Calculated properties

r2SCAN meta-GGA run on HfCu₂ (space group #191) finished: electrons per atom (filled shells, Hf 5d) = 3.4, band centre from the Fermi level (filled shells, Hf 5d) = -2.45 eV, electrons per atom (filled shells, Cu 3d) = 9.7, band centre from the Fermi level (filled shells, Cu 3d) = -3.43 eV
r2SCAN meta-GGA run on Tl₃AgF₆ (space group #12) finished: electrons per atom (filled shells, F 2p) = 5.6, band centre from the valence band top (filled shells, F 2p) = -3.73 eV
r²SCAN+rVV10 run on C₁₄H₁₄N₄O₃S (space group #4) finished: electrons per atom (filled shells, N 2p) = 3.6, band centre from the valence band top (filled shells, N 2p) = -6.25 eV, electrons per atom (filled shells, S 3p) = 4.4, band centre from the valence band top (filled shells, S 3p) = -1.05 eV
r2SCAN meta-GGA run on Zr₅CoZn₄ (space group #123) finished: electrons per atom (filled shells, Zr 4d) = 3.5, band centre from the Fermi level (filled shells, Zr 4d) = -1.75 eV, electrons per atom (filled shells, Co 3d) = 7.7, band centre from the Fermi level (filled shells, Co 3d) = -2.36 eV, electrons per atom (filled shells, Zn 3d) = 9.9, band centre from the Fermi level (filled shells, Zn 3d) = -7.25 eV
r²SCAN+rVV10 run on Tl₅AcS₄ (space group #12) finished: electrons per atom (filled shells, Tl 6s) = 1.7, band centre from the valence band top (filled shells, Tl 6s) = -4.76 eV, electrons per atom (filled shells, Tl 6p) = 1.1, electrons per atom (filled shells, Ac 6d) = 1.8, electrons per atom (filled shells, Ac 5f) = 0.5, band centre from the valence band top (filled shells, Ac 5f) = -2.86 eV
r2SCAN meta-GGA run on ordered Ba₀.₅Sr₀.₅AmO₃ (space group #11) finished: electrons per atom (filled shells, O 2p) = 4.9, band centre from the valence band top (filled shells, O 2p) = -3.04 eV
r2SCAN meta-GGA run on La₂IrPtIn₄ (space group #38) finished: electrons per atom (filled shells, La 5d) = 2.1, band centre from the Fermi level (filled shells, La 5d) = -2.69 eV, electrons per atom (filled shells, La 4f) = 0.2, band centre from the Fermi level (filled shells, La 4f) = -1.85 eV, electrons per atom (filled shells, Ir 5d) = 8.1, band centre from the Fermi level (filled shells, Ir 5d) = -2.44 eV
r2SCAN meta-GGA run on Tl₂TmF₅ (space group #71) finished: electrons per atom (filled shells, F 2p) = 5.6, band centre from the valence band top (filled shells, F 2p) = -2.89 eV
r2SCAN meta-GGA run on YbHf2H7 (space group I4mm) finished: electrons per atom (filled shells, H 1s) = 1.1, band centre from the Fermi level (filled shells, H 1s) = -6.40 eV
r²SCAN+U run on Rb₃MgMn₂F₉ (space group #164) finished: electrons per atom (filled shells, Rb 4p) = 6.0, band centre from the valence band top (filled shells, Rb 4p) = -9.11 eV, electrons per atom (filled shells, Mn 3d) = 5.1, band centre from the valence band top (filled shells, Mn 3d) = -1.54 eV, electrons per atom (filled shells, F 2p) = 5.8, band centre from the valence band top (filled shells, F 2p) = -3.71 eV
r2SCAN meta-GGA run on Fe4Pt5Zn (space group P4/mmm) finished: electrons per atom (filled shells, Fe 3d) = 6.5, band centre from the Fermi level (filled shells, Fe 3d) = -3.36 eV, electrons per atom (filled shells, Pt 5d) = 9.1, band centre from the Fermi level (filled shells, Pt 5d) = -3.75 eV, electrons per atom (filled shells, Zn 3d) = 10, band centre from the Fermi level (filled shells, Zn 3d) = -7.51 eV
r2SCAN meta-GGA run on Nb3AlB8 (space group P6/mmm) finished: electrons per atom (filled shells, Nb 4d) = 4.1, band centre from the Fermi level (filled shells, Nb 4d) = -4.29 eV, electrons per atom (filled shells, Al 3p) = 1.4, band centre from the Fermi level (filled shells, Al 3p) = -8.69 eV, electrons per atom (filled shells, B 2p) = 2.6, band centre from the Fermi level (filled shells, B 2p) = -5.98 eV
r2SCAN meta-GGA run on NbPdPt (space group #63) finished: electrons per atom (filled shells, Nb 4d) = 4.2, band centre from the Fermi level (filled shells, Nb 4d) = -2.79 eV, electrons per atom (filled shells, Pd 4d) = 9.2, band centre from the Fermi level (filled shells, Pd 4d) = -3.35 eV, electrons per atom (filled shells, Pt 5d) = 8.8, band centre from the Fermi level (filled shells, Pt 5d) = -3.97 eV
r²SCAN+U run on Cs₄CaNp₃O₁₂ (space group #229) finished: electrons per atom (filled shells, Cs 5p) = 5.9, band centre from the valence band top (filled shells, Cs 5p) = -6.08 eV, electrons per atom (filled shells, Np 6d) = 1.7, band centre from the valence band top (filled shells, Np 6d) = -3.01 eV, electrons per atom (filled shells, Np 5f) = 3.6, band centre from the valence band top (filled shells, Np 5f) = -1.36 eV
r²SCAN+rVV10 run on NaSrBi (space group #189) finished: electrons per atom (filled shells, Bi 6s) = 1.8, band centre from the valence band top (filled shells, Bi 6s) = -9.82 eV, electrons per atom (filled shells, Bi 6p) = 4.9, band centre from the valence band top (filled shells, Bi 6p) = -1.23 eV
r2SCAN meta-GGA run on Hf₅Zr₂Co₂Pd (space group #127) finished: electrons per atom (filled shells, Pd 4d) = 9.2, band centre from the Fermi level (filled shells, Pd 4d) = -4.10 eV
r2SCAN meta-GGA run on CaNiC₂ (space group #38) finished: electrons per atom (filled shells, Ni 3d) = 8.8, band centre from the Fermi level (filled shells, Ni 3d) = -2.10 eV, electrons per atom (filled shells, C 2p) = 3.5, band centre from the Fermi level (filled shells, C 2p) = -4.95 eV
r²SCAN+rVV10 run on C8H16N2O3 (space group P-1) finished: electrons per atom (filled shells, N 2p) = 3.7, band centre from the valence band top (filled shells, N 2p) = -4.86 eV
r²SCAN+rVV10 run on CaAu₂Bi₂ (space group #11) finished: electrons per atom (filled shells, Au 5d) = 9.7, band centre from the Fermi level (filled shells, Au 5d) = -4.94 eV, electrons per atom (filled shells, Bi 6s) = 1.9, band centre from the Fermi level (filled shells, Bi 6s) = -11.31 eV, electrons per atom (filled shells, Bi 6p) = 3.7, band centre from the Fermi level (filled shells, Bi 6p) = -3.11 eV
r2SCAN meta-GGA run on CaZnO₂ (space group #152) finished: electrons per atom (filled shells, Zn 3d) = 9.9, band centre from the valence band top (filled shells, Zn 3d) = -4.43 eV, electrons per atom (filled shells, O 2p) = 5.4, band centre from the valence band top (filled shells, O 2p) = -1.83 eV
r²SCAN+rVV10 run on copper ditelluride (CuTe₂) (space group #58) finished: electrons per atom (filled shells, Cu 3d) = 9.7, band centre from the Fermi level (filled shells, Cu 3d) = -3.02 eV, electrons per atom (filled shells, Te 5s) = 1.9, band centre from the Fermi level (filled shells, Te 5s) = -11.70 eV, electrons per atom (filled shells, Te 5p) = 4.3, band centre from the Fermi level (filled shells, Te 5p) = -3.45 eV
r2SCAN meta-GGA run on FeRh₆Ga (space group #12) finished: electrons per atom (filled shells, Fe 3d) = 6.4, band centre from the Fermi level (filled shells, Fe 3d) = -3.72 eV, electrons per atom (filled shells, Rh 4d) = 8.2, band centre from the Fermi level (filled shells, Rh 4d) = -3.00 eV, electrons per atom (filled shells, Ga 4s) = 1.2, band centre from the Fermi level (filled shells, Ga 4s) = -7.54 eV
r²SCAN+rVV10 run on C₁₂H₁₀O₂PbS₂ (space group #14) finished: electrons per atom (filled shells, Pb 6s) = 2.0, band centre from the valence band top (filled shells, Pb 6s) = -7.31 eV, electrons per atom (filled shells, Pb 6p) = 1.3, band centre from the valence band top (filled shells, Pb 6p) = -2.94 eV, electrons per atom (filled shells, H 1s) = 0.6, band centre from the valence band top (filled shells, H 1s) = -6.96 eV
r2SCAN meta-GGA run on Sr₂Pd₄Ga₃Ge (space group #115) finished: electrons per atom (filled shells, Ge 4s) = 1.5, band centre from the Fermi level (filled shells, Ge 4s) = -8.54 eV, electrons per atom (filled shells, Ge 4p) = 2.9, band centre from the Fermi level (filled shells, Ge 4p) = -2.88 eV
r²SCAN+rVV10 run on Tl5US5 (space group C2/m) finished: electrons per atom (filled shells, S 3p) = 4.5, band centre from the valence band top (filled shells, S 3p) = -1.97 eV
r2SCAN meta-GGA run on La₆Ru₂RhAu (space group #146) finished: electrons per atom (filled shells, Rh 4d) = 8.3, band centre from the Fermi level (filled shells, Rh 4d) = -2.74 eV, electrons per atom (filled shells, Au 5d) = 9.5, band centre from the Fermi level (filled shells, Au 5d) = -5.32 eV
r2SCAN meta-GGA run on BaPb(CO₃)₂ (space group #15) finished: electrons per atom (filled shells, Ba 5p) = 6.0, band centre from the valence band top (filled shells, Ba 5p) = -10.62 eV, electrons per atom (filled shells, Pb 6s) = 1.9, band centre from the valence band top (filled shells, Pb 6s) = -4.97 eV, electrons per atom (filled shells, Pb 6p) = 0.8, band centre from the valence band top (filled shells, Pb 6p) = -3.98 eV
r²SCAN+U run on Rb₂TlNpBr₆ (space group #14) finished: electrons per atom (filled shells, Rb 4p) = 6.0, band centre from the valence band top (filled shells, Rb 4p) = -10.52 eV, electrons per atom (filled shells, Tl 6s) = 1.9, band centre from the valence band top (filled shells, Tl 6s) = -4.28 eV, electrons per atom (filled shells, Tl 6p) = 0.8, electrons per atom (filled shells, Np 6d) = 1.7
r2SCAN meta-GGA run on SrAu8Bi3 (space group R3m) finished: electrons per atom (filled shells, Au 5d) = 9.8, band centre from the Fermi level (filled shells, Au 5d) = -4.40 eV, electrons per atom (filled shells, Bi 6s) = 2.0, band centre from the Fermi level (filled shells, Bi 6s) = -10.92 eV, electrons per atom (filled shells, Bi 6p) = 3.3, band centre from the Fermi level (filled shells, Bi 6p) = -3.14 eV
r2SCAN meta-GGA run on Hf₆C (space group #162) finished: electrons per atom (filled shells, Hf 5d) = 2.9, band centre from the Fermi level (filled shells, Hf 5d) = -1.60 eV, electrons per atom (filled shells, C 2p) = 3.4, band centre from the Fermi level (filled shells, C 2p) = -3.34 eV
r2SCAN meta-GGA run on NiRh₄Zn₂Sn (space group #123) finished: electrons per atom (filled shells, Sn 5s) = 1.3, band centre from the Fermi level (filled shells, Sn 5s) = -8.78 eV, electrons per atom (filled shells, Sn 5p) = 2.8, band centre from the Fermi level (filled shells, Sn 5p) = -4.58 eV
r2SCAN meta-GGA run on Ca₂Pd₃InGe₄ (space group #115) finished: electrons per atom (filled shells, Pd 4d) = 9.3, band centre from the Fermi level (filled shells, Pd 4d) = -3.52 eV, electrons per atom (filled shells, In 5s) = 1.0, band centre from the Fermi level (filled shells, In 5s) = -6.51 eV, electrons per atom (filled shells, In 5p) = 2.2, band centre from the Fermi level (filled shells, In 5p) = -4.19 eV